Simulation summary

Q: What does scalar-relativistic ωB97M-V give for an isolated neutral H–K atom pair (lowest state found, head-on (180° c.m. scattering), c.m. energies) (remark: not checked against measurements)?
A: The distance of closest approach at 1000 eV is 0.1303 angstrom and the distance of closest approach at 3000 eV is 0.0615 angstrom.

Task: estimate the scalar-relativistic PBE0 result for an isolated pair of neutral Mg and Co atoms (lowest electronic state found, head-on collision, by centre-of-mass energy) (remark: not checked against measurements).
Answer: distance of closest approach at 1000 eV 0.4298 angstrom and distance of closest approach at 3000 eV 0.2841 angstrom

Task: estimate the scalar-relativistic ωB97M-V result for an isolated pair of neutral Nb and Ir atoms (lowest electronic state found, head-on collision, by centre-of-mass energy) (remark: not checked against measurements; lacks spin-orbit coupling, which matters here).
Answer: distance of closest approach at 1 eV 1.686 angstrom, distance of closest approach at 3 eV 1.641 angstrom, distance of closest approach at 10 eV 1.535 angstrom, distance of closest approach at 30 eV 1.380 angstrom and distance of closest approach at 100 eV 1.163 angstrom

Task: estimate the scalar-relativistic LDA result for an isolated neutral B–N atom pair (lowest state found, head-on (180° c.m. scattering), c.m. energies) (remark: not checked against measurements).
Answer: distance of closest approach at 1 eV 0.948 angstrom, distance of closest approach at 3 eV 0.918 angstrom, distance of closest approach at 10 eV 0.841 angstrom, distance of closest approach at 30 eV 0.716 angstrom, distance of closest approach at 100 eV 0.516 angstrom and distance of closest approach at 300 eV 0.3293 angstrom

Task: estimate the scalar-relativistic Hartree-Fock result for an isolated neutral H–N atom pair (lowest state found, head-on (180° c.m. scattering), c.m. energies) (remark: not checked against measurements).
Answer: distance of closest approach at 1000 eV 0.0701 angstrom

Task: estimate the scalar-relativistic r²SCAN result for an isolated neutral N–Nb atom pair (lowest state found, head-on (180° c.m. scattering), c.m. energies) (remark: not checked against measurements).
Answer: distance of closest approach at 1000 eV 0.4176 angstrom and distance of closest approach at 3000 eV 0.2702 angstrom

Q: What does scalar-relativistic LDA give for an isolated pair of neutral Co and Bi atoms (lowest electronic state found, head-on collision, by centre-of-mass energy) (remark: not checked against measurements; lacks spin-orbit coupling, which matters here)?
A: The distance of closest approach at 1 eV is 1.810 angstrom, the distance of closest approach at 3 eV is 1.737 angstrom, the distance of closest approach at 10 eV is 1.592 angstrom, the distance of closest approach at 30 eV is 1.396 angstrom, the distance of closest approach at 100 eV is 1.140 angstrom and the distance of closest approach at 300 eV is 0.901 angstrom.

Task: estimate the scalar-relativistic Hartree-Fock result for an isolated neutral Na–Co atom pair (lowest state found, head-on (180° c.m. scattering), c.m. energies) (remark: not checked against measurements).
Answer: distance of closest approach at 3 eV 1.949 angstrom, distance of closest approach at 10 eV 1.430 angstrom, distance of closest approach at 30 eV 1.138 angstrom, distance of closest approach at 100 eV 0.864 angstrom, distance of closest approach at 300 eV 0.622 angstrom and distance of closest approach at 1000 eV 0.4179 angstrom